First-principles data

4H-silicon carbide, Cd substituting for Si (CdSi), 4H polytype, hexagonal (h) Si site, charge -2, no free-carrier scattering, 1e20 defects/cm³, averaged over directions / r2SCAN + T-matrix and Boltzmann transport (remark: this method missed its lab check on dopants that give free carriers; the defect's scattering is probably a little low) / lattice thermal conductivity κ_L at room temperature including only the force-constant perturbation of the defect: 279 W/(m·K)